LDA gives Mg2Cd3Zn3O8 (P3m1) (-1.2% uniaxial strain along [0001]) a hole mass (harmonic mean over directions) of 0.700 m_e, an energy relative to the unstrained cell of 0.586 meV/atom and a uniaxial stress, positive in tension of -1.174 GPa.
revTPSS predicts that lithium bismuthate (R-3c) (under 2.5 GPa) (remark: doubtful) has a hole mass (harmonic mean over directions) of 2.614 m_e.
GGA-PBEsol predicts that Y$_2$HfTiO$_7$ (Cm) ((100)-plane biaxial strain: +1%, cell clamped out of plane) has a hole mass (harmonic mean over directions) of 1.488 m_e, an energy relative to the unstrained cell of 1.887 meV/atom and a mean in-plane stress, positive in tension of 2.287 GPa.
GGA-PBEsol gives LaLuO3 (P21/m) (+2% biaxial strain in the (001) plane) a hole mass (harmonic mean over directions) of 2.352 m_e, an energy relative to the unstrained cell of 3.413 meV/atom and a mean in-plane stress, positive in tension of 1.944 GPa.
r2SCAN+D3(BJ) gives Zn$_2$PBr (P3m1) (remark: doubtful: the gap is so narrow that the bands may be inverted) a hole mass (harmonic mean over directions) of 0.271 m_e.
GGA-PBE gives HfTiZr$_2$O$_8$ (I-42m) a hole mass (harmonic mean over directions) of 1.678 m_e.
GGA-PBEsol predicts that In$_3$AlP$_2$As$_2$ (Cm) has a hole mass (harmonic mean over directions) of 0.108 m_e.
TPSS gives GeSi3 (P3m1) (at 1 GPa) a hole mass (harmonic mean over directions) of 0.216 m_e.